Computed values

According to MS-B86bl, Pd4Pt4Zn3 (Cm) (remark: doubtful: it includes the strain energy of another functional's geometry) has a formation energy of -0.32 eV/atom.
According to r²SCAN+SOC, a freestanding sheet of Ge₈S₃Se₃Te₂ (No. 8) (1 layer) (remark: doubtful) has an ionization energy of 4.74 eV.
At the EAM (force field) level, the Au-Cu compound Au₈Cu (No. 139) shows a bulk modulus of 177 GPa.
At the rev-vdW-DF2 level, the (112̄0) surface of V₄SnC₂Se (No. 187) (4.6 Å film) (remark: doubtful: it includes the strain energy of another functional's geometry) shows a surface energy of 2.09 J/m2.
According to vdW-DF-cx, the (100) surface of Al₆PAs₅ (No. 5) (12.0 Å film) (remark: doubtful: it includes the strain energy of another functional's geometry) has a surface energy of 0.95 J/m2.
At the GGA-PBEsol level, the La_Sr⁰ defect (site 1 of 2) in strontium lanthanum indium telluride Sr₂LaInTe₄ (No. 10) (32-atom cell) (remark: doubtful) shows a net spin moment of the cell of 0.301 μB and a largest spin moment on one atom of 0.025 μB.
At the r²SCAN level, Mg4Sc5Ni (P4/mmm) (remark: doubtful: a missing or small moment may come from starting with too little spin, or none) shows a largest spin moment on one atom of 0.001 μB.
According to HSE, the V_Hg⁰ defect in AgCuHgSnTe₄ (No. 82) (32-atom cell) has a calculated widest gap near the Fermi level of 0.376 eV and a calculated gap between filled and empty levels of 0.000 eV.
According to r²SCAN, the Hᵢ⁰ defect in Mo-Ir-Co compound MoIr₂Co (No. 139) (32-atom cell) has a largest shift of a host atom of 0.086 Å.
According to r²SCAN, Hf substituting for Nb in Sr2AlNbO6 (Fm-3m) (1 in 4) has a substitution energy of 0.56 eV.
At the HSE level, the francium nickel fluoride Fr₂NiF₄ (No. 139) shows a calculated band gap of 4.77 eV.
According to optB88-vdW, the palladium germanide Pd₂Ge₃ (No. 62) (remark: doubtful: it includes the strain energy of another functional's geometry) has a formation energy of -0.20 eV/atom.
At the HSE level, a freestanding sheet of CrPS₄ (No. 12) (1 layer) shows an electron affinity of 4.41 eV.
At the GGA-PBEsol level, the (100) surface of Mg-Ce-Ni compound MgCe₂Ni₂ (No. 127) (3.7 Å film) shows a net magnetic moment of 0.43 μB/atom.
At the GGA-PBEsol level, the (010) surface of Pt-Pd-In compound PtPdIn (No. 12) (4.1 Å film) (remark: doubtful) shows a density of states within about 0.2 eV of the Fermi level of 0.714 states/eV per atom.
According to HSE06+D3, a freestanding sheet of titanium platinum selenide TiPtSe₄ (No. 12) (2 layers) has a cleavage energy of 0.33 J/m2.
At the r²SCAN level, the (010) surface of TiCoAl4 (Amm2) (3.9 Å film) shows a surface energy of 1.60 J/m2.
At the r²SCAN+SOC level, W4Mo3C7 (P-6m2) shows a density of states within about 0.4 eV of the Fermi level of 0.176 states/eV per atom.
At the HSE level, a thin film exposing the (100) face of Fe-Co-Ni compound Fe₂Co₃Ni₂ (about 8 Å thick (on the ordered crystal's own axes)) shows a density of states within about 0.2 eV of the Fermi level of 0.326 states/eV per atom, a spin polarisation near the Fermi level of -14.42 % and a largest spin moment on one atom of 3.399 μB.
According to LDA, the (100) surface of MoSi2-type Au2Al (I4/mmm) (8.3 Å film) has a work function of 4.81 eV.
At the r²SCAN+rVV10 level, TiCrMnAl (F-43m) (remark: doubtful: it includes the strain energy of another functional's geometry) shows a formation energy of -0.21 eV/atom.
According to r²SCAN+rVV10, the (110) surface of tantalum cobalt aluminum antimonide Ta₂Co₂AlSb (No. 122) (10.2 Å film) (remark: doubtful: it includes the strain energy of another functional's geometry) has a surface energy of 2.76 J/m2.
At the GGA-PBEsol level, a neutral Te vacancy (site 1 of 7) in Zn8SeTe7 (P3m1) (48-atom cell, from the pure elements) shows a formation energy of 3.12 eV.
According to OFR2, the V_As⁰ defect (site 3 of 3) in Ga₃As₂Sb (No. 115) (24-atom cell, from the pure elements) (remark: doubtful: it includes the strain energy of another functional's geometry) has a formation energy of 3.14 eV.